Computed values

Formula, Space group, System, Theory, Remark, Result
wurtzite AlN, P63mc, Mg on Al's site next to a vacancy of Al, DFT-HSE06, Mg_Al–v_Al can rearrange into a lower defect, (0/−1) charge transition level above the VBM 1.52 eV; (0/−1) charge transition level below the CBM 4.08 eV; (−1/−2) charge transition level above the VBM 2.31 eV; (−1/−2) charge transition level below the CBM 3.29 eV; (−2/−3) charge transition level above the VBM 2.92 eV; (−2/−3) charge transition level below the CBM 2.68 eV
Ag2CdSiS4, Pmn21, "(010) surface, ending in Ag2S2 over SiS", DFT-r2SCAN, -, outward displacement of the outermost Ag atoms relative to the slab centre -0.55 Å; outward displacement of the outermost S atoms relative to the slab centre 0.14 Å
Zr3N4, Pnma, "N and Zr on each other's sites, charge: 0", DFT-r2SCAN, "ends as another defect, in which an exchanged atom lies far from the site that it was given", formation energy of a close antisite pair 10.94 eV
Ca4LaO(BO3)3, Cm, Ca_La center, r²SCAN with HSE06 band edges, further charges may be stable, (0/−1) charge transition level above the VBM 1.35 eV; (0/−1) charge transition level below the CBM 4.71 eV